{"compound": "amorphous InGaZnO₄", "system": "Ga atom (bonded to 4 O at 1.80 to 1.85 Å) (the higher in coupling of 2 such), pristine, quenched model 5", "method": "r²SCAN with semicore states", "remark": "such values missed their lab check; a learned potential made the glass", "⁷¹Ga quadrupole coupling constant (C_Q) [MHz]": 16.4}